Simulation summary

InSbTe2 [R-3m]
functional: SevenNet-l3i5 (machine-learned potential)
bulk modulus: 28 GPa

Lu₃In₃Te₂Se₄ [P1]
functional: PET-OMAD-S (machine-learned potential)
bulk modulus: 28 GPa

CaMgSn₂O₆ [R3]
functional: rigid-ion Morse (force field)
bulk modulus: 138 GPa

Bi2Sb4SeTe8 [C2/m]
functional: SevenNet-0+D3(BJ) (machine-learned potential)
bulk modulus: 43 GPa

Sc₃AsTe₃ [P2₁/m]
functional: SevenNet-0 (machine-learned potential)
bulk modulus: 31 GPa

Sr₃Au₂Ga₄ [C2/m]
functional: MACE-MPA-0 (machine-learned potential)
bulk modulus: 39 GPa

Ti₃W₄ [Fmm2]
functional: EAM (force field)
remark: doubtful: the cell is unstable against strain in DFT
bulk modulus: 189 GPa

ZnGeSbP [I212121]
functional: r²SCAN
bulk modulus: 65 GPa

Pd₆CuAl₂ [Fmmm]
functional: GGA-PBEsol
bulk modulus: 184 GPa

ordered Cd₀.₂Hg₀.₈Te [I-4]
functional: PET-MAD-S 1.6 (machine-learned potential)
bulk modulus: 38 GPa

Ga3Al3Sb2PAs3 [Cm]
functional: PET-OMAD-S (machine-learned potential)
bulk modulus: 62 GPa

YIr₃AlB [P6₃/mmc]
functional: BEEF-vdW
bulk modulus: 194 GPa